Computed values

| Compound | Symmetry | Method | Result |
|---|---|---|---|
| Y2Ir2ZnAl | Ibam | r2SCAN | elastic stiffness constant C11 154 GPa; elastic stiffness constant C12 103 GPa; elastic stiffness constant C13 95.2 GPa; elastic stiffness constant C22 162 GPa; elastic stiffness constant C23 103 GPa; elastic stiffness constant C33 153 GPa |
| C₆Cs₂N₆RuZn | Fm3̄m, No. 225 | r2SCAN | elastic stiffness constant C11 102 GPa; elastic stiffness constant C12 41.5 GPa; elastic stiffness constant C44 3.8 GPa |
| CoCrMnSi | F4̄3m, No. 216 | r2SCAN | elastic stiffness constant C11 213 GPa; elastic stiffness constant C12 111 GPa; elastic stiffness constant C44 141 GPa |
| Br₇FeTe | P1, No. 1 | r2SCAN+U+rVV10 | elastic stiffness constant C45 0.1 GPa; elastic stiffness constant C46 -0.3 GPa; elastic stiffness constant C56 -0.1 GPa |
| O₁₄RhSi₂Sr₈ | C2, No. 5 | r2SCAN | elastic stiffness constant C11 169 GPa; elastic stiffness constant C12 65.5 GPa; elastic stiffness constant C13 69.8 GPa; elastic stiffness constant C22 146 GPa; elastic stiffness constant C23 64.0 GPa; elastic stiffness constant C33 151 GPa |
| P₁₃Re₆ | R3̄, No. 148 | r2SCAN | elastic stiffness constant C11 358 GPa; elastic stiffness constant C12 107 GPa; elastic stiffness constant C13 90.3 GPa; elastic stiffness constant C33 376 GPa; elastic stiffness constant C44 96.2 GPa; elastic stiffness constant C14 -28.6 GPa |
| LiYP₄O₁₂ (lithium yttrium polyphosphate) | C2/c, No. 15 | r2SCAN | elastic stiffness constant C11 130 GPa; elastic stiffness constant C12 35.9 GPa; elastic stiffness constant C13 39.0 GPa; elastic stiffness constant C22 138 GPa; elastic stiffness constant C23 10.9 GPa; elastic stiffness constant C33 115 GPa |
| CaGeRu₂Si | I4mm, No. 107 | r2SCAN | elastic stiffness constant C11 225 GPa; elastic stiffness constant C12 85.1 GPa; elastic stiffness constant C13 77.5 GPa; elastic stiffness constant C33 157 GPa; elastic stiffness constant C44 58.6 GPa; elastic stiffness constant C66 93.9 GPa |
| ordered WTe₀.₅Se₁.₅ | Pm, No. 6 | r2SCAN+rVV10 | elastic stiffness constant C44 10.3 GPa; elastic stiffness constant C55 9.0 GPa; elastic stiffness constant C66 66.4 GPa; elastic stiffness constant C15 3.9 GPa; elastic stiffness constant C25 -3.6 GPa; elastic stiffness constant C35 -0.5 GPa |
| Al₂Ba₃Si₄ | C2/m, No. 12 | r2SCAN | elastic stiffness constant C11 74.2 GPa; elastic stiffness constant C12 39.7 GPa; elastic stiffness constant C13 21.0 GPa; elastic stiffness constant C22 108 GPa; elastic stiffness constant C23 14.8 GPa; elastic stiffness constant C33 120 GPa |
| AlNbPt | P6₃/mmc, No. 194 | r2SCAN | elastic stiffness constant C11 326 GPa; elastic stiffness constant C12 160 GPa; elastic stiffness constant C13 142 GPa; elastic stiffness constant C33 259 GPa; elastic stiffness constant C44 36.1 GPa |
| B₂CMn₂Y₂ | C2/m, No. 12 | r2SCAN | elastic stiffness constant C11 266 GPa; elastic stiffness constant C12 57.6 GPa; elastic stiffness constant C13 58.5 GPa; elastic stiffness constant C22 232 GPa; elastic stiffness constant C23 85.3 GPa; elastic stiffness constant C33 232 GPa |
| BrDyO₄W | P1̄, No. 2 | r2SCAN | elastic stiffness constant C24 2.6 GPa; elastic stiffness constant C25 -0.8 GPa; elastic stiffness constant C26 3.4 GPa; elastic stiffness constant C34 4.1 GPa; elastic stiffness constant C35 4.0 GPa; elastic stiffness constant C36 0.6 GPa |
| Ca₂O₆PtRh | C2/m, No. 12 | r2SCAN | elastic stiffness constant C44 57.0 GPa; elastic stiffness constant C55 73.7 GPa; elastic stiffness constant C66 69.1 GPa; elastic stiffness constant C15 -0.7 GPa; elastic stiffness constant C25 -3.2 GPa; elastic stiffness constant C35 -9.8 GPa |
| Sr2PdCu3Ge4 | P-4m2 | r2SCAN | elastic stiffness constant C11 130 GPa; elastic stiffness constant C12 42.0 GPa; elastic stiffness constant C13 66.7 GPa; elastic stiffness constant C33 126 GPa; elastic stiffness constant C44 41.4 GPa; elastic stiffness constant C66 30.7 GPa |
| BiPt₂ | C2/m, No. 12 | r2SCAN | elastic stiffness constant C46 10.8 GPa |